Computed values

formula  symmetry  theory  result
Ag3 P1 S4  Pmn2$_1$, No. 31  HSE06 hybrid DFT  modulus of elasticity 40.4 GPa; shear modulus of elasticity 15 GPa; K 48 GPa
Cu3 P1 S4  I-42m, No. 121  HSE06 hybrid DFT  modulus of elasticity 88.2 GPa; shear modulus of elasticity 34 GPa; K 77 GPa
ordered ZnSe$_{0.75}$S$_{0.25}$  P-43m, No. 215  HSE06 hybrid DFT  modulus of elasticity 78.9 GPa; shear modulus of elasticity 30 GPa; K 65 GPa
Cu13 Ni3  Amm2, No. 38  r2SCAN meta-GGA  modulus of elasticity 160 GPa